Calculated properties

According to r²SCAN on r²SCAN+rVV10 geometries, an I atom (bonded to 2 Ni of the surface; one of 2 alike) of intact adsorbed SiH2I2 on clean NiAl(110) surface (coverage 1.08 per nm²) (remark: partly dissociated, with a bond stretched by over 18%) has an atoms-in-molecules (AIM) charge on I in the ground state of -0.38 e, an atoms-in-molecules (AIM) charge on I with the core vacancy present and its charge counted of -0.04 e and an extra electrons in the adsorbate's Bader volumes with the core hole relative to the ground state (overestimate of charge transfer) of 0.71.
At the r²SCAN on r²SCAN+rVV10 geometries level, an I atom (bonded to Ti) of intact adsorbed TiI4 on amorphous Al2O3 bearing 7.2 OH groups per square nanometer (coverage 0.90 per nm²) (remark: one small patch, and a learned potential made the glass; the surface is metastable, as it has a lower form; partly dissociated, with a bond stretched by over 18%; a bond of the surface opens) shows an atoms-in-molecules (AIM) charge on I in the ground state of -0.48 e, an atoms-in-molecules (AIM) charge on I with the core vacancy present and its charge counted of 0.10 e and an extra electrons in the adsorbate's Bader volumes with the core hole relative to the ground state (overestimate of charge transfer) of 0.21.